Computed values

Calculations on the reaction SiH4(g) → SiH3* + H* (dissociative adsorption; SiH3 goes to the As atom and H to the In atom) at two bonded surface atoms (bare In and bare As) on adsorbate-free InAs(110) (in-plane supercell area 1.57 nm²) with r²SCAN+rVV10 yield a length of the new Si-As bond in the product of 2.37 Å and a length of the new H-In bond in the product of 1.75 Å.

With r²SCAN, we obtain for an O atom (bonded to 2 Ga and 2 Zn; 2.81 Å from the defect) at an O vacancy holding one H (charge -1; as H on metal; the missing O was bonded to 2 Ga and 1 Zn; nearest metals Ga at 1.7 Å, Zn at 2.0 Å, Ga at 2.5 Å, Zn at 3.0 Å and Ga at 3.1 Å) in amorphous Ga-Zn mixed oxide with a molar Ga-to-Zn ratio of 2:1 (remark: such values missed their lab check; a learned potential made the glass; metals trap two of the electrons) a quadrupole coupling C_Q of ¹⁷O of -3.89 MHz and a field-gradient asymmetry η of 0.52.

With HSE06 on r²SCAN geometries, we obtain for the O atom (of those within 4 Å) whose 1s level changes most at an O vacancy (charge +2) in low-density non-crystalline InGaZnO4 (mass density 4.75 g/cm³) (remark: such values missed their lab check; a learned potential made the glass; some sites aren't minima in HSE06; some sites include a lasting rearrangement of the glass) a size of the quadrupole coupling C_Q of ¹⁷O (mean over the 6 sites where it's bonded to 1 In and 2 Ga) of 5.27 MHz.

With r²SCAN ΔSCF on r²SCAN+rVV10 geometries, we obtain for an O atom (bonded to C and Al, and to Zr of the surface) of intact adsorbed AlMe2(OiPr) on hydroxylated (-111) face of monoclinic-phase ZrO2 bearing 4.5 bridging OH groups per square nanometer (adsorbate coverage of 0.75 per nm²) (remark: its lab check passed, but had no case like this; a bond of the surface opens) a core-level O 1s binding energy (from the vacuum level of the adsorbate-free surface, calibrated to one measured line) of 536.17 eV, a core-level O 1s binding-energy shift (relative to the substrate's own line) of 1.51 eV, an initial-state part of the O 1s shift (relative to the substrate's own line) of 0.59 eV and a final-state (screening) part of the O 1s shift (relative to the substrate's own line) of 0.92 eV.

Calculations on gaseous HgI2 in the saturated vapor over solid HgI2 (layered P42/nmc phase, primitive cell with Z = 2) with r²SCAN+rVV10//rev-vdW-DF2 (remark: the same calculation in rev-vdW-DF2 missed its lab check on differences between like compounds; melting and decomposition are ignored; the volume may be wrong, to judge by measurements) yield a mole fraction (at the temperature where the vapor pressure is 1 Torr) of 1.

Calculations on SiH3* → SiH2* + H* on Si-terminated IrSi(011) (b < a < c) with 15.3 Si nm⁻² preadsorbed (slab cell with a surface area of 1.57 nm²) with harmonic transition-state theory on r²SCAN+rVV10//rev-vdW-DF2 (remark: the same calculation in rev-vdW-DF2 missed its lab check on clean surfaces' barriers; the surface itself rearranges; the layer is metastable) yield a log10 of the backward rate constant in s⁻¹ (300 °C, per site at unit coverages) of -0.3.

With HISS, we obtain for Rh on Ti's site in tetragonal SrTiO3 [I4/mcm] (net spin 2 μB at charge +1 and 1 μB at charge 0) (remark: depends on the cell's size; may include a distortion of the host itself; from an extrapolated curve; such barriers missed their lab check, and real ones can be far lower) a classical capture barrier from the configuration-coordinate curves (electron capture at charge +1) of 1.00 eV and a classical capture barrier from the configuration-coordinate curves (hole capture at charge 0) of 0.01 eV.

Calculations on the aqueous conversion of [Hf(C7H3NO4)(OH)2(H2O)2] (pentagonal bipyramidal, singlet, ligand bound by 2 carboxyl O and 1 ring N) to [Hf(C7H3NO4)(OH)2(H2O)] (octahedral, singlet, ligand bound by 2 carboxyl O and 1 ring N) (balanced by liquid water; ligand, in any protonation state: dipicolinate) with PBE0-D3(BJ)/SMD//B3LYP-D4 with no outer waters (remark: not checked against measurements) yield a standard Gibbs energy change at 25 °C of 14.9 kJ/mol.

With optB88-vdW//rev-vdW-DF2, we obtain for SiH2I adsorbed on silicon-terminated NbSi2(10-12) after deposition of 13.7 at./nm² of silicon (slab cell with a surface area of 1.53 nm²) (remark: the same calculation in rev-vdW-DF2 missed its lab check on clean surfaces; the layer has a lower arrangement that the search missed) a formation energy (against SiH4(g), HI(g) and H2(g)) of -1.70 eV.

Calculations on Cd-site-doped CdTe (F-43m) with 4.5×10²⁰ In atoms per cm³ (3.12% of that sublattice) (periodic neutral dopants, pristine r2SCAN+rVV10 cell) with r²SCAN (remark: not checked against measurements) yield a mean linear lattice strain if the cell were freed of 0.213 %, a linear lattice strain per dopant density of 4.72 Å³ and a calculated change in the band gap from the dopants' lattice strain alone of -0.021 eV.

Calculations on a gold dopant on a gallium site (Au_Ga) in wurtzite gallium nitride (charge 0, spin 1, about Cs symmetry, nucleus: Ga with 4 N at 1.94 to 1.95 Å, 3.24 Å from the atom with the most spin, mean of 2 alike) with HSE (remark: the ground state is unsure; the isotropic part lacks core polarization) yield a principal ⁶⁹Ga hyperfine value (smallest in size) of -25.5 MHz, a principal ⁶⁹Ga hyperfine value (middle in size) of -26.1 MHz and a principal ⁶⁹Ga hyperfine value (largest in size) of -27.1 MHz.

Calculations on a Hf atom (bonded to 4 O, and to O of the surface) of intact adsorbed Hf(OtBu)4 on Ru(0001) surface with a 1/4 ML p(2×2) oxygen adlayer in hcp hollow sites (adsorbate coverage of 0.57 per nm²) with r²SCAN on r²SCAN+rVV10 geometries (remark: a bond of the surface opens) yield a Bader charge of Hf (ground state) of 2.54 e, a Bader charge of Hf (with the core hole, counting its charge) of 2.53 e and an adsorbate's gain of Bader electrons with the core hole (which overstates the charge transfer) of 0.73.

Calculations on substitutional Al at the Si site near the interface between SiO2 and the polar faces of 4H-SiC (interface 2: SiO2 on C-face 4H-SiC(000-1), depth in SiC: 1.4 Å, nearest neighbors of site: 4 C) with HISS (remark: one site in one model; includes a wider rearrangement of the stack; the same calculation in HSE06 missed its lab check) yield an effective correlation energy U (charge 0) of 1.79 eV.

Calculations on the oxygen self-interstitial (O_i) in hexagonal lanthana [P-3m1, no. 164] (net magnetization 0 μB (q = 0), 1 μB (q = -1), metastable geometry for q = 0) with r²SCAN (remark: one charge is never the lowest (negative U); one vibration describes it poorly; such values missed their lab check) yield an effective phonon energy (charge 0, along the 0/-1 configuration coordinate) of 55 meV and an effective phonon energy (charge -1, along the 0/-1 configuration coordinate) of 18 meV.

With G0W0@ωB97X-D3(BJ)//ωB97X-D3(BJ), we obtain for gaseous SnCl3(OEt) (name: trichloro(ethoxo)tin) a binding energy of occupied level 1 (counted from the highest, with levels of like energy grouped) of 11.1 eV.

Calculations on an O atom (bonded to 2 Hf at 1.99 to 2.66 Å and 1 Zr at 2.02 Å; 2.9 Å from the defect's centre; 3.1 Å into the orthorhombic Hf0.5Zr0.5O2 from the interface) at an O vacancy (charge 0; 4.5 Å into the orthorhombic Hf0.5Zr0.5O2 from the interface) in a stack of o-Hf0.5Zr0.5O2(100) on a-SiO2 with r²SCAN ΔSCF on HSE06 geometries (remark: atoms' shifts narrowly missed their lab check; one small model of the interface; the alloy is an ordered stand-in) yield a core-level O 1s binding-energy shift (relative to the same atom without the defect) of -0.14 eV.

Calculations on the silicon–nitrogen complex (Si_Al–N_O) in theta-aluminum oxide (lowest-energy configuration for each charge state) with r²SCAN (remark: the pair may not be bound; not checked against measurements) yield a lowest principal value of the elastic dipole (positive if it expands the crystal) (charge +2, Fermi level at the valence band top) of -11.4 eV, a middle principal value of the elastic dipole (positive if it expands the crystal) (charge +2, Fermi level at the valence band top) of 5.8 eV and a highest principal value of the elastic dipole (positive if it expands the crystal) (charge +2, Fermi level at the valence band top) of 10.3 eV.

Calculations on the tin–nitrogen complex (Sn_Ga–N_As) in zinc-blende gallium arsenide (lowest-energy configuration for each charge state) with DD-r²SCAN yield a lowest principal value of the elastic dipole (positive if it expands the crystal) (charge -1, Fermi level at the valence band top) of -10.1 eV, a middle principal value of the elastic dipole (positive if it expands the crystal) (charge -1, Fermi level at the valence band top) of -10.1 eV and a highest principal value of the elastic dipole (positive if it expands the crystal) (charge -1, Fermi level at the valence band top) of 6.7 eV.

With PBE0-D3(BJ) on r²SCAN+rVV10 geometries, we obtain for the reaction Si-C + H2 → Si-H + H-C of one molecule with one Si-C bond in hydrogenated amorphous silicon carbonitride (a-SiCN:H, 21 at.% H, Si46N32C26H28 cell) (single typical site, bond length 1.96 Å, target Si coordination: 3 N and 1 C, leaving C coordination: 4 Si, angles to the bond at C: 111°, 122°, 127°) (remark: the glass is a bond-switching model; this glass's gap and easiest reactions may be those of defects) a calculated gap of the cell at Γ (before the molecule comes) of 4.64 eV, a calculated gap of the cell at Γ (with the molecule beside it, before it reacts) of 4.64 eV, a calculated gap of the cell at Γ (at the transition state) of 4.62 eV and a calculated gap of the cell at Γ (in the product) of 4.62 eV.

With r²SCAN ΔSCF, we obtain for O on P's site next to O on P's site in zinc-blende InP [F-43m] (charge 0, atom: P with 4 In at 2.54 to 2.74 Å, 4.3 Å from the defect) (remark: such values missed their lab check, which had only other elements; one k-point can split like atoms by about 0.3 eV) a core-level P 2p binding-energy shift (relative to the perfect crystal) of -0.31 eV, an initial-state part of the P 2p shift (relative to the perfect crystal) of -0.24 eV and a final-state (screening) part of the P 2p shift (relative to the perfect crystal) of -0.07 eV.

With RPBE on r²SCAN+rVV10 geometries, we obtain for individual Ca atom on a free-standing 1H-MoSe2 monolayer in which O occupies one Se site of the upper Se plane (remark: not checked against measurements; assumes that the spin changes freely) a barrier to pass through the sheet from where it lands (from above) of 3.80 eV, a barrier to pass through the sheet from where it lands (from below) of 3.15 eV and a barrier to pass through the sheet from its deepest site of 4.06 eV.

Calculations on the elementary step CH3CH2CH2CH* → CH3CH2CH2C* + H* on Si-terminated MoSi2(10-11) (hexagonal phase) with rev-vdW-DF2 (remark: not checked against measurements) yield a reaction energy (each species adsorbed separately) of 0.18 eV.

Calculations on Cl transfer from adsorbed SiCl2CH2CHCH2 to the Ni/Si-terminated NiSi(010) surface (unit cell with b < a < c) to give SiClCH2CHCH2* and Cl* with r²SCAN+rVV10//rev-vdW-DF2 (remark: not checked against measurements) yield a reaction energy (each species adsorbed separately) of -0.17 eV.

With rev-vdW-DF2, we obtain for the band of the antisymmetric Mo-C stretch of C bonded to three Mo, O and W (the highest in wavenumber of 3 such; one mode per cell) at the reacting site after the step W(CO)6 → W(CO)5* + CO* on clean (110) surface of molybdenum (1.1 nm² per periodic cell) (remark: the product may have lower forms) a mean length of the stretching bonds of 2.164 Å.